Computed values

According to DFT (PBEsol), BaSbO3 (C2/m) (uniaxial strain ∥ [001]: +2.25%, transverse dimensions constant) (remark: doubtful) has a hole mass (harmonic mean over directions) of 0.646 m_e.
According to SG4, BaMg3Ge8O20 (Pm) (remark: doubtful) has a hole mass (harmonic mean over directions) of 2.647 m_e.
According to DFT-LDA, In4Ga2Se5S (P3m1) (under 6 GPa pressure) has a hole mass (harmonic mean over directions) of 0.207 m_e.
At the vdW-DF2 level, Sn3HfO8 (C222) (at the lattice parameters of Sn3GeO8) (remark: doubtful) shows a hole mass (harmonic mean over directions) of 3.550 m_e.
At the DFT (PBEsol) level, CsLaTi2O6 (P4/mmm) (remark: doubtful) shows a hole mass (harmonic mean over directions) of 1.699 m_e.
At the LAK level, AgInSe2 (P42/m) (under uniaxial strain of +1% in the [100] direction) shows a hole mass (harmonic mean over directions) of 1.064 m_e.
According to DFT (PBEsol), Cs3RbSe2 (I-42d) (remark: doubtful) has a hole mass (harmonic mean over directions) of 2.293 m_e.
According to r2SCAN meta-GGA, LiAlHf2O6 (Pmm2) (remark: doubtful) has a hole mass (harmonic mean over directions) of 1.799 m_e.
At the DFT-LDA level, C20H16 (P-1) (under 1.5 GPa pressure) (remark: doubtful) shows a hole mass (harmonic mean over directions) of 2.719 m_e.
According to DFT (PBEsol), Cd2Zn2S3Se (R3m) has a hole mass (harmonic mean over directions) of 0.287 m_e.
According to r2SCAN meta-GGA, C2F3N (Cmc21) (at 3 GPa) (remark: doubtful) has a hole mass (harmonic mean over directions) of 7.662 m_e.
According to TM, ScCl3 (P21/c) (under 8 GPa pressure) has a hole mass (harmonic mean over directions) of 0.910 m_e.
At the DFT (PBEsol) level, CsLaSi2O6 (P4/mmm) (remark: doubtful) shows a hole mass (harmonic mean over directions) of 0.902 m_e.
At the r2SCAN meta-GGA level, PbBeZn2S4 (P3m1) (at the lattice parameters of PbBeZn2Se4) shows a hole mass (harmonic mean over directions) of 0.544 m_e.
At the DFT (PBEsol) level, LaY3Hf4O14 (R-3m) (remark: doubtful) shows a hole mass (harmonic mean over directions) of 0.828 m_e.
According to DFT (PBEsol), Li2AlGaSe2Te2 (P1) (remark: doubtful) has a hole mass (harmonic mean over directions) of 0.720 m_e.
At the TASK level, LaSH (P-6m2) (under 6 GPa pressure) shows a hole mass (harmonic mean over directions) of 0.470 m_e.
At the MS-PBEl level, C2H8N2 (P21/c) (remark: doubtful) shows a hole mass (harmonic mean over directions) of 1.615 m_e.
According to DFT-LDA, C3H6N8O6 (P-1) (remark: doubtful) has a hole mass (harmonic mean over directions) of 5.128 m_e.
At the r2SCAN meta-GGA level, CdPb2ZnO4 (Imm2) (remark: doubtful) shows a hole mass (harmonic mean over directions) of 1.337 m_e.
At the DFT (PBEsol) level, RbLi2BrCl2 (Immm) (under uniaxial strain of -1.6% in the [010] direction) (remark: doubtful) shows a hole mass (harmonic mean over directions) of 1.095 m_e.
At the r2SCAN+D3(BJ) level, C2I4O2Pt2 (C2/c) (at 4 GPa) shows a hole mass (harmonic mean over directions) of 1.456 m_e.
At the r2SCAN+rVV10 level, SnGeSSe (Pm) shows a hole mass (harmonic mean over directions) of 0.804 m_e.
At the EV93 level, CaAg2SnS4 (I-42m) shows a hole mass (harmonic mean over directions) of 0.731 m_e.
At the DFT-LDA level, Pb2ZrTiO6 (Pmm2) (+1.5% biaxial strain parallel to (001), zero out-of-plane strain) (remark: doubtful) shows a hole mass (harmonic mean over directions) of 0.535 m_e.
At the DFT (PBEsol) level, RbK2Cu3P2 (R-3m) (+2.25% uniaxial strain along [11-20]) shows a hole mass (harmonic mean over directions) of 0.740 m_e, an energy relative to the unstrained cell of 1.099 meV/atom and a uniaxial stress, positive in tension of 0.671 GPa.
According to optB88-vdW, SO3 (P21/c) (+4.5% shear strain between [001] and [010]) has a hole mass (harmonic mean over directions) of 3.550 m_e.
According to LMBJ, CaBi2SnO6 (R3) (remark: doubtful) has a hole mass (harmonic mean over directions) of 7.672 m_e.
According to r2SCAN meta-GGA, Cs2Ba2STe2 (C2/m) has a hole mass (harmonic mean over directions) of 0.615 m_e.
According to DFT (PBEsol), Ga3Al3Sb2PAs3 (Cm) has a hole mass (harmonic mean over directions) of 0.156 m_e.
According to r2SCAN meta-GGA, LiAlSe2 (I-42d) (under uniaxial strain of -0.8% in the [100] direction) has a hole mass (harmonic mean over directions) of 0.606 m_e, an energy relative to the unstrained cell of 0.083 meV/atom and a uniaxial stress, positive in tension of -0.203 GPa.
At the DFT (PBEsol) level, pyrite-type PtN2 shows a hole mass (harmonic mean over directions) of 0.272 m_e.